{"formula": "CsAgAsCl6", "sg": "C2", "case": "+1% uniaxial strain along [001]", "xc": "DFT (r2SCAN)", "longest distance from Ag to its first shell of neighbours [Å]": 2.496}
{"formula": "Ag2ZnSiS4", "sg": "Pc", "case": "-1.5% biaxial strain in the (010) plane", "xc": "DFT (r2SCAN)", "longest distance from Ag to its first shell of neighbours [Å]": 2.565, "strain normal to the (010) plane [%]": 1.750}
{"formula": "IrAgCu₃", "sg": "#8", "case": "+3.6% biaxial strain in the (001) plane", "xc": "DFT (r2SCAN)", "longest distance from Ag to its first shell of neighbours [Å]": 2.777, "strain normal to the (001) plane [%]": -2.837}
{"formula": "Pd5Ag3", "sg": "Cmmm", "case": "-0.8% uniaxial strain along [010]", "xc": "DFT (r2SCAN)", "longest distance from Ag to its first shell of neighbours [Å]": 2.841, "mean transverse strain [%]": 0.338}
{"formula": "Ag2O3", "sg": "Fdd2", "case": "-1% biaxial strain in the (100) plane", "xc": "hybrid DFT (HSE06)", "longest distance from Ag to its first shell of neighbours [Å]": 2.041, "strain normal to the (100) plane [%]": 0.621}